Relaxed structures from a DFT study of Be on B's site next to interstitial H in BN (F-43m)

They can include metastable forms, forms that only their symmetry keeps from distorting, and reference structures, such as a clean host or a free molecule. Many lattices were held, and may come from another functional. Learned potentials proposed many of the starting structures, and made any amorphous part.

A supercell with the defect (47 B, 1 Be, 1 H and 48 N atoms), relaxed in r2SCAN:
97
Lattice="7.2196 -3.6098 3.6098 7.2196 -1.8049 -5.4147 0 9.0245 -1.8049" pbc="T T T"
N 6.318 6.315 -6.316
N 7.989 4.435 -6.24
B 7.215 1.794 -5.409
B 9.037 3.605 -5.409
B 7.16 5.409 -5.355
B 5.418 7.221 -5.422
N 8.127 -0.903 -4.514
N 6.322 0.898 -4.505
N 9.929 0.904 -4.513
N 8.122 2.707 -4.512
N 6.291 4.504 -4.483
N 9.924 4.516 -4.519
N 4.531 6.315 -4.53
N 8.118 6.31 -4.511
B 10.84 -3.593 -3.605
B 9.039 -1.8 -3.609
B 7.224 -0.002 -3.608
B 10.829 0.003 -3.607
B 5.415 1.801 -3.606
B 9.024 1.804 -3.608
B 12.63 1.805 -3.609
B 7.215 3.604 -3.599
B 10.829 3.611 -3.612
B 5.404 5.409 -3.598
B 9.02 5.414 -3.61
B 3.637 7.201 -3.637
N 2.782 6.257 -2.773
N 11.739 -2.712 -2.692
N 6.321 -0.902 -2.709
N 9.927 -0.895 -2.698
N 13.51 -0.932 -2.7
N 4.513 0.902 -2.707
N 8.126 0.902 -2.707
N 11.732 0.901 -2.706
N 6.321 2.7 -2.703
N 9.929 2.708 -2.71
N 4.519 4.497 -2.703
N 8.121 4.51 -2.707
N 6.316 6.317 -2.708
Be 2.087 7.409 -1.994
B 12.634 -3.607 -1.801
B 7.218 -1.803 -1.804
B 10.826 -1.806 -1.802
B 5.417 0.001 -1.806
B 9.028 0.001 -1.806
B 12.617 -0.009 -1.795
B 3.609 1.807 -1.805
B 7.224 1.803 -1.803
B 10.83 1.802 -1.808
B 1.801 3.61 -1.804
B 5.415 3.607 -1.807
B 9.025 3.61 -1.805
B 3.62 5.41 -1.821
B 7.215 5.417 -1.808
H 0.842 6.956 -1.542
N 11.733 -4.512 -0.904
N 9.925 -2.708 -0.904
N 4.522 -0.9 -0.905
N 8.122 -0.9 -0.905
N 11.728 -0.909 -0.897
N 2.712 0.908 -0.903
N 6.321 0.904 -0.903
N 9.927 0.893 -0.91
N 0.902 2.707 -0.901
N 4.513 2.709 -0.903
N 8.127 2.709 -0.903
N 2.704 4.519 -0.906
N 6.311 4.511 -0.911
N 9.932 4.512 -0.908
N 4.515 6.319 -0.904
B 10.829 -3.609 -0.002
B 5.415 -1.805 0
B 9.021 -1.799 -0.005
B 3.637 0.027 0.019
B 7.218 0 -0.001
B 10.826 -0.003 0.001
B 1.805 1.805 0
B 5.418 1.812 -0.001
B 9.039 1.804 -0.004
B 3.609 3.612 -0.001
B 7.22 3.622 -0.012
B 5.412 5.419 -0.004
N 8.121 -2.695 0.89
N 6.316 -0.902 0.903
N 9.925 -0.901 0.903
N 4.531 0.92 0.904
N 8.118 0.901 0.91
N 6.317 2.706 0.905
N 4.513 4.513 0.901
N 8.085 4.557 0.857
N 2.782 -0.836 0.963
B 9.017 -3.591 1.786
B 7.215 -1.802 1.803
B 5.404 -0.011 1.811
B 7.16 1.745 1.811
N 6.311 -2.699 2.708
B 7.22 -3.598 3.598

A supercell with the defect (47 B, 1 Be, 1 H and 48 N atoms), relaxed in HSE06:
97
Lattice="7.2196 -3.6098 3.6098 7.2196 -1.8049 -5.4147 0 9.0245 -1.8049" pbc="T T T"
N 6.318 6.315 -6.316
N 7.988 4.434 -6.239
B 7.215 1.794 -5.409
B 9.036 3.605 -5.409
B 7.16 5.409 -5.355
B 5.419 7.221 -5.422
N 8.127 -0.902 -4.514
N 6.321 0.898 -4.505
N 9.929 0.905 -4.513
N 8.122 2.707 -4.512
N 6.29 4.504 -4.483
N 9.924 4.516 -4.519
N 4.531 6.315 -4.531
N 8.118 6.31 -4.511
B 10.841 -3.594 -3.604
B 9.039 -1.799 -3.608
B 7.224 -0.002 -3.608
B 10.83 0.003 -3.607
B 5.415 1.801 -3.606
B 9.025 1.804 -3.608
B 12.63 1.805 -3.609
B 7.215 3.604 -3.599
B 10.829 3.611 -3.612
B 5.404 5.409 -3.598
B 9.021 5.414 -3.61
B 3.637 7.201 -3.637
N 2.783 6.255 -2.776
N 11.739 -2.712 -2.692
N 6.321 -0.902 -2.709
N 9.927 -0.894 -2.698
N 13.51 -0.932 -2.699
N 4.513 0.902 -2.707
N 8.126 0.902 -2.707
N 11.733 0.901 -2.706
N 6.321 2.7 -2.703
N 9.929 2.708 -2.71
N 4.519 4.497 -2.703
N 8.122 4.51 -2.707
N 6.316 6.317 -2.708
Be 2.086 7.409 -1.994
B 12.635 -3.607 -1.801
B 7.218 -1.803 -1.804
B 10.826 -1.806 -1.802
B 5.417 0.001 -1.806
B 9.028 0.001 -1.806
B 12.617 -0.009 -1.795
B 3.609 1.807 -1.805
B 7.224 1.803 -1.803
B 10.83 1.803 -1.808
B 1.801 3.61 -1.804
B 5.415 3.606 -1.807
B 9.025 3.61 -1.805
B 3.622 5.409 -1.82
B 7.215 5.417 -1.808
H 0.837 6.956 -1.541
N 11.733 -4.512 -0.904
N 9.925 -2.708 -0.904
N 4.521 -0.9 -0.905
N 8.122 -0.9 -0.905
N 11.728 -0.909 -0.896
N 2.712 0.908 -0.903
N 6.321 0.904 -0.903
N 9.927 0.893 -0.911
N 0.902 2.707 -0.901
N 4.513 2.709 -0.903
N 8.127 2.708 -0.903
N 2.705 4.519 -0.907
N 6.31 4.511 -0.911
N 9.932 4.512 -0.908
N 4.515 6.319 -0.904
B 10.829 -3.609 -0.002
B 5.415 -1.805 0
B 9.021 -1.799 -0.005
B 3.637 0.027 0.018
B 7.218 0 -0.001
B 10.826 -0.003 0.001
B 1.806 1.805 0
B 5.419 1.812 -0.002
B 9.039 1.803 -0.005
B 3.609 3.612 -0.001
B 7.219 3.621 -0.013
B 5.412 5.419 -0.004
N 8.121 -2.695 0.89
N 6.316 -0.902 0.902
N 9.925 -0.901 0.903
N 4.531 0.921 0.905
N 8.118 0.901 0.909
N 6.318 2.706 0.905
N 4.513 4.513 0.901
N 8.084 4.559 0.855
N 2.784 -0.834 0.965
B 9.017 -3.591 1.786
B 7.215 -1.802 1.803
B 5.404 -0.012 1.811
B 7.16 1.745 1.811
N 6.311 -2.699 2.708
B 7.22 -3.597 3.598

A supercell with the defect (47 B, 1 Be, 1 H and 48 N atoms), relaxed in PBEsol:
97
Lattice="7.2196 -3.6098 3.6098 7.2196 -1.8049 -5.4147 0 9.0245 -1.8049" pbc="T T T"
N 8.005 4.457 -6.262
N 6.317 6.318 -6.315
B 7.218 1.796 -5.41
B 9.041 3.611 -5.415
B 7.166 5.414 -5.357
B 5.418 7.223 -5.42
N 8.128 -0.902 -4.513
N 6.324 0.899 -4.505
N 9.93 0.904 -4.513
N 8.124 2.712 -4.517
N 6.296 4.505 -4.486
N 9.927 4.517 -4.519
N 4.531 6.315 -4.529
N 8.12 6.312 -4.51
B 10.844 -3.593 -3.602
B 9.04 -1.799 -3.606
B 7.225 -0.001 -3.608
B 10.831 0.002 -3.608
B 5.417 1.801 -3.606
B 9.027 1.805 -3.61
B 12.629 1.805 -3.61
B 7.218 3.606 -3.601
B 10.829 3.612 -3.611
B 5.406 5.41 -3.599
B 9.022 5.415 -3.609
B 3.633 7.202 -3.63
N 2.784 6.252 -2.774
N 11.742 -2.71 -2.691
N 6.322 -0.902 -2.709
N 9.929 -0.894 -2.697
N 13.515 -0.928 -2.7
N 4.514 0.902 -2.707
N 8.128 0.903 -2.708
N 11.734 0.901 -2.706
N 2.707 2.708 -2.707
N 6.324 2.7 -2.705
N 9.93 2.708 -2.71
N 4.522 4.495 -2.704
N 8.123 4.511 -2.707
N 6.317 6.317 -2.707
Be 2.048 7.346 -1.931
B 12.636 -3.606 -1.799
B 7.218 -1.803 -1.803
B 10.828 -1.805 -1.801
B 5.417 0 -1.805
B 9.029 0.001 -1.806
B 12.621 -0.008 -1.797
B 3.609 1.805 -1.805
B 7.225 1.803 -1.804
B 10.831 1.803 -1.807
B 1.802 3.609 -1.805
B 5.416 3.605 -1.809
B 9.026 3.61 -1.804
B 3.625 5.407 -1.821
B 7.217 5.416 -1.807
H 0.744 7.01 -1.597
N 11.733 -4.511 -0.903
N 9.926 -2.708 -0.903
N 4.521 -0.901 -0.904
N 8.123 -0.9 -0.905
N 11.731 -0.908 -0.897
N 2.712 0.905 -0.901
N 6.322 0.904 -0.903
N 9.929 0.892 -0.911
N 0.904 2.706 -0.901
N 4.513 2.708 -0.904
N 8.128 2.708 -0.903
N 2.707 4.518 -0.908
N 6.311 4.511 -0.912
N 9.932 4.511 -0.905
N 4.517 6.318 -0.904
B 10.829 -3.61 0
B 5.415 -1.805 0
B 9.022 -1.801 -0.003
B 3.633 0.021 0.018
B 7.218 -0.001 -0.002
B 10.828 -0.003 0.001
B 1.807 1.804 0
B 5.417 1.81 -0.003
B 9.04 1.802 -0.005
B 3.61 3.612 -0.002
B 7.217 3.62 -0.016
B 5.413 5.419 -0.004
N 8.123 -2.699 0.894
N 6.317 -0.903 0.903
N 4.531 0.919 0.904
N 8.12 0.9 0.907
N 6.316 2.705 0.902
N 4.513 4.513 0.901
N 8.082 4.551 0.863
N 2.784 -0.836 0.968
B 9.021 -3.599 1.794
B 7.217 -1.803 1.804
B 5.406 -0.01 1.81
B 7.166 1.747 1.806
N 6.311 -2.698 2.708
B 7.217 -3.594 3.6

A supercell with the defect (47 B, 1 Be, 1 H and 48 N atoms), relaxed in RPBE:
97
Lattice="7.2196 -3.6098 3.6098 7.2196 -1.8049 -5.4147 0 9.0245 -1.8049" pbc="T T T"
N 6.317 6.316 -6.316
N 7.997 4.445 -6.25
B 7.216 1.795 -5.41
B 9.039 3.609 -5.413
B 7.163 5.412 -5.356
B 5.418 7.222 -5.421
N 8.127 -0.903 -4.513
N 6.323 0.899 -4.505
N 9.929 0.904 -4.513
N 8.123 2.71 -4.515
N 6.293 4.504 -4.485
N 9.926 4.517 -4.519
N 4.531 6.315 -4.53
N 8.119 6.311 -4.511
B 10.842 -3.594 -3.603
B 9.039 -1.8 -3.607
B 7.224 -0.001 -3.608
B 10.83 0.003 -3.607
B 5.416 1.801 -3.606
B 9.025 1.805 -3.609
B 12.63 1.805 -3.61
B 7.216 3.605 -3.6
B 10.829 3.612 -3.612
B 5.404 5.41 -3.598
B 9.021 5.414 -3.609
B 3.635 7.202 -3.633
N 2.782 6.253 -2.774
N 11.74 -2.711 -2.691
N 6.321 -0.902 -2.709
N 9.928 -0.894 -2.697
N 13.512 -0.93 -2.699
N 4.513 0.902 -2.707
N 8.127 0.903 -2.708
N 11.733 0.901 -2.706
N 2.706 2.708 -2.707
N 6.322 2.7 -2.704
N 9.929 2.708 -2.71
N 4.52 4.496 -2.704
N 8.122 4.511 -2.707
N 6.316 6.317 -2.707
Be 2.072 7.385 -1.97
B 12.635 -3.607 -1.8
B 7.218 -1.803 -1.804
B 10.827 -1.806 -1.801
B 5.417 0.001 -1.805
B 9.028 0.001 -1.806
B 12.619 -0.009 -1.796
B 3.609 1.806 -1.805
B 7.224 1.803 -1.803
B 10.83 1.803 -1.807
B 1.802 3.61 -1.804
B 5.416 3.605 -1.808
B 9.025 3.609 -1.805
B 3.622 5.408 -1.82
B 7.216 5.416 -1.807
H 0.804 6.98 -1.566
N 11.733 -4.511 -0.904
N 9.926 -2.708 -0.903
N 4.521 -0.901 -0.904
N 8.122 -0.9 -0.905
N 11.729 -0.909 -0.896
N 2.712 0.906 -0.902
N 6.321 0.904 -0.903
N 9.928 0.892 -0.911
N 0.903 2.706 -0.901
N 4.513 2.708 -0.903
N 8.127 2.708 -0.903
N 2.706 4.519 -0.907
N 6.311 4.511 -0.911
N 9.931 4.511 -0.907
N 4.515 6.319 -0.904
B 10.829 -3.609 -0.001
B 5.415 -1.805 0
B 9.021 -1.8 -0.004
B 3.635 0.024 0.018
B 7.218 -0.001 -0.002
B 10.827 -0.003 0.001
B 1.806 1.805 0.001
B 5.418 1.811 -0.002
B 9.039 1.802 -0.005
B 3.609 3.612 -0.001
B 7.218 3.62 -0.014
B 5.412 5.418 -0.004
N 8.122 -2.697 0.892
N 6.316 -0.902 0.902
N 4.531 0.92 0.905
N 8.118 0.901 0.908
N 6.317 2.706 0.903
N 4.513 4.513 0.901
N 8.083 4.555 0.859
N 2.782 -0.836 0.967
B 9.019 -3.595 1.79
B 7.216 -1.802 1.804
B 5.404 -0.011 1.81
B 7.163 1.746 1.808
N 6.311 -2.699 2.708
B 7.218 -3.596 3.599
